| Compound | Space group | Method | Calculated bandgap energy [eV] |
|---|---|---|---|
| KMnTe2 | I-4m2 | HSE06 | 0.00 |